Calculations on C<sub>9</sub>H<sub>13</sub>NO<sub>2</sub>S (space group P2<sub>1</sub>) with r2SCAN+rVV10 yield a gap slope with pressure of -124 meV/GPa, a computed gap slope with log volume of 1.59 eV, a computed least direct gap slope with log volume of 1.63 eV and a hydrostatic bulk modulus of 12.8 GPa.
Calculations on C<sub>11</sub>H<sub>10</sub>O<sub>3</sub>N<sub>2</sub>S (space group Cm) with r2SCAN+rVV10 yield a gap slope with pressure of -52.8 meV/GPa, a computed gap slope with log volume of 0.75 eV, a computed least direct gap slope with log volume of 0.78 eV and a hydrostatic bulk modulus of 14.2 GPa.